Simulation summary

Cu2CdSnTe4 (space group I-42m) (-0.8% uniaxial strain along [001]) was studied in r2SCAN meta-GGA, where its mean transverse strain ε_trans equals 0.311 %.